monoclinic Gd24Ga8O47 [Pm] by DFT-r2SCAN => E_form -3.3 eV per atom
triclinic Tb6PtBr10 [P-1] by DFT-HSE06 (remark: 4f levels left out) => calculated VBM–CBM gap 1.1 eV